| compound | symmetry | theory | enthalpy of mixing ΔH_mix from the I4̄2d end members ZnSiP₂ and ZnSiAs₂ [meV per atom] |
|---|---|---|---|
| ZnSiAsP | #24 | LDA | 7.540 |